First-principles data

| formula | symmetry | case | method | remark | result |
|---|---|---|---|---|---|
| ordered In0.5Al0.5P0.25As0.75 | R3m | -2.4% (11-20) biaxial strain | r2SCAN meta-GGA | - | lattice constant a 3.777 Å; lattice constant c 37.14 Å; density 5.717 g/cm³; mean distance to the nearest neighbour 2.622 Å; shortest distance from P to its first shell of neighbours 2.496 Å; longest distance from P to its first shell of neighbours 2.804 Å |
| KMgNdHg | F-43m | - | PET-OMat-S (machine-learned potential) | - | energy of formation 0.03 eV per atom |
| GeCrTe3 | - | two-dimensional (2D) nanosheet | revPBE | - | largest spin moment on one atom 3.562 μB |
| Sr2ZrHfO6 | P4mm | - | MACE-MPA-0 (machine-learned potential) | - | shear modulus (Hill average) 61.27 GPa; Young's modulus (Hill average) 160.7 GPa; energy relative to the P4/mmm structure -2.19 meV/atom; Poisson's ratio (Hill average) 0.311; longitudinal speed of sound in a polycrystal 6.023 km/s; transverse speed of sound in a polycrystal 3.152 km/s |
| VOF3 | Pnc2 | +1.5% biaxial strain in the (100) plane | PBE+D3(BJ) | - | longest distance from F to its first shell of neighbours 1.912 Å; strain normal to the (100) plane -0.230 % |
| Ge3Si2 | R3m | -2.4% biaxial strain in the (0001) plane, other dimensions held | DFT (PBE) | - | mean distance to the nearest neighbour 2.387 Å; shortest distance from Ge to its first shell of neighbours 2.387 Å; longest distance from Ge to its first shell of neighbours 2.466 Å |
| lithium indate | P4/mmm | - | DFT (PBEsol) | - | lowest optical phonon at the zone centre (negative if imaginary) -406.5 cm⁻¹ |
| Ba2RuTiO6 | P4/mmm | - | SevenNet-l3i5 (machine-learned potential) | - | volume 13.2 Å³ per atom |
| Cs3LuBr6 | Fm-3m | - | r2SCAN meta-GGA | - | volume 45.6 Å³ per atom |
| Ca4CI4 | I4/mmm | at 4.5 GPa | r²SCAN+D3(BJ) | - | theoretical smallest direct gap 0.345 eV |
| goethite (HFeO2) | Pnma | ε_[100] = +1.5%, uniaxial | DFT (PBE) | - | mean electron mass 2.52 electron masses |
| Cd2CuGeO4 | Cm | on the lattice of Mg2CuGeO4 | DFT (PBEsol) | doubtful: a control may not isolate what it is meant to, or may not be quite as described | density of states within about 0.2 eV of the Fermi level 0.102 states/eV per atom |
| Sn3Si2GeS12 | P1 | - | DFT (PBE) | - | hole mass (harmonic mean over directions) 1.842 m_e |
| Li2SrNb2O7 | I4/mmm | - | DFT (PBEsol) | doubtful: the differences between the cells may be largely numerical noise or rounding | mean electron mass 0.41 electron masses |
| InBP2 | P-4m2 | (001)-plane biaxial strain: +4.5%, cell clamped out of plane | DFT (PBEsol) | - | density of states within about 0.2 eV of the Fermi level 0.070 states/eV per atom; energy relative to the unstrained cell 43.36 meV/atom; mean in-plane stress, positive in tension 8.244 GPa |
| Co2PdNi2 | R-3m | at a pressure of 10 GPa | EAM (force field) | - | volume 11.4 Å³ per atom |